* Ni$_8$Zn$_2$N$_3$ (Cmmm): r²SCAN shear modulus 74 GPa, Young's modulus 199 GPa